| crystal | case | functional | remark | solution energy (taking up α-cristobalite and giving off monoclinic HfO2) [eV per Si] |
|---|---|---|---|---|
| slab model of the monoclinic Hf₀.₅Zr₀.₅O₂ (001) surface (P21/c, free-standing, 6 cation layers) | Hf and Zr in alternate planes, 2×1 cell, bare, doped with 1 Si for Hf per 53 Å² cell, dopants in the middle layers | LDA on r2SCAN+rVV10 geometries | not checked against measurements | 1.250 |